First-principles data

ordered Hg₀.₇₅Cd₀.₂₅Se₀.₂₅Te₀.₇₅ (space group Pmm2, #25), with the lattice vectors of Hg₃ZnSeTe₃
functional: PET-MAD-S 1.6+D3(BJ) (machine-learned potential)
lowest zone-center optical phonon frequency (negative if imaginary): 11.63 cm⁻¹

Mg5CdZn4Sn2 (space group I4/mmm), +0.8% biaxial strain in the (001) plane
functional: PBEsol
electronic DOS in a window of about ±0.4 eV centered on the Fermi energy: 0.344 states/eV per atom
E_strain: 0.412 meV per atom
mean biaxial stress (tension positive): 0.340 GPa

ordered Cs₀.₅K₀.₅CaP (space group P4mm, #99)
functional: PET-OMAD-S+D3(BJ) (machine-learned potential)
volume: 30.4 Å^3/atom

V5Ge (space group Cmmm), at 10 GPa
functional: MACE-MPA-0 (machine-learned potential)
lowest zone-center optical phonon frequency (negative if imaginary): 132.9 cm⁻¹

β-zirconium monosilicide (space group Cmcm, #63)
functional: optB88-vdW
electronic DOS in a window of about ±0.2 eV centered on the Fermi energy: 0.289 states/eV per atom

NiMo₂W (space group I4/mmm, #139)
functional: HSE06
remark: without LO-TO splitting
highest optical phonon frequency at Γ: 212 cm⁻¹

Ag₃SbO₄ (space group P4̄3n, #218), +2% axial strain along [110] at fixed cross-section
functional: LAK
electronic DOS in a window of about ±0.4 eV centered on the Fermi energy: 0.326 states/eV per atom

SnSc₂Se (space group R3̄m, #166), with the lattice vectors of Sc₂GeSe
functional: HSE06
electronic DOS in a window of about ±0.2 eV centered on the Fermi energy: 0.273 states/eV per atom
average Fermi velocity: 5.710 10⁵ m/s

ordered BeZn₂S₂.₅Se₀.₅ (space group P3m1, #156)
functional: r2SCAN
me*: 0.24 m₀

ordered CoPSe₀.₂₅S₀.₇₅ (space group R3, #146), (101̄0) in-plane biaxial strain of +2.4%
functional: optB86b-vdW
computed smallest direct gap: 1.128 eV

AgPd₄Y (space group F4̄3m, #216)
functional: HSE06
lowest zone-center optical phonon frequency (negative if imaginary): 47.80 cm⁻¹

PdScAs (space group F4̄3m, #216)
functional: HSE06
computed energy band gap: 0.78 eV

Ag2CuSbSe4 (space group I-4)
functional: PET-MAD-S 1.6 (machine-learned potential)
elastic stiffness coefficient c44: 16.04 GPa
Poisson's ratio (Voigt–Reuss–Hill average): 0.391
speed of sound (longitudinal, polycrystalline): 3.426 km s⁻¹
transverse sound velocity vt of the polycrystalline aggregate: 1.449 km s⁻¹
elastic Debye temperature θD: 165.0 K

Pt₃Se₄S₂ (space group C2/m, #12)
functional: r2SCAN+D3(BJ)
average distance from S to its 3 nearest neighbors: 2.402 angstrom

MoSi₄C₅ (space group P3m1, #156)
functional: r2SCAN
formation energy from the elements: -0.10 eV atom⁻¹

W₂VZr (space group P4/mmm, #123)
functional: HSE06
formation energy from the elements: 0.19 eV atom⁻¹

Sn₂Nb₃Hf (space group Amm2, #38)
functional: SCAN+rVV10
volume: 19.4 Å^3/atom

Hf₂BSe (space group R3m, #160), with the lattice vectors of Hf₂CSe
functional: r2SCAN
electronic DOS in a window of about ±0.2 eV centered on the Fermi energy: 0.371 states/eV per atom
average Fermi velocity: 4.779 10⁵ m/s
direction-averaged ωp: 3.890 eV
in-plane Drude plasma frequency: 4.434 eV
bare c-axis plasma frequency ωp,c: 2.462 eV
direction-averaged ρλ: 16.32 10⁻¹⁶ Ω m²

InZn₂AgSe₄ (space group I4̄2m, #121)
functional: HSE06
formation energy from the elements: -0.70 eV atom⁻¹

ordered Mg₀.₅Zn₀.₅S₀.₂₅Se₀.₇₅ (space group P3m1, #156), +2% axial strain in the [112̄0] direction
functional: HSE06
computed energy band gap: 2.61 eV

Cd₂K₂OSe₂ (space group C2/m, #12), (010) in-plane biaxial strain of +3%
functional: sX-LDA
computed energy band gap: 1.84 eV

ReMoB2 (space group Amm2), on the lattice of ReCrB2
functional: LDA
electronic DOS in a window of about ±0.2 eV centered on the Fermi energy: 0.392 states/eV per atom
average Fermi velocity: 6.823 10⁵ m/s

MgCd2ZnO4 (space group Pmm2)
functional: PBEsol
remark: without LO-TO splitting
highest optical phonon frequency at Γ: 513 cm⁻¹

In2SnS (space group I-42d)
functional: LDA
formation energy from the elements: -0.24 eV atom⁻¹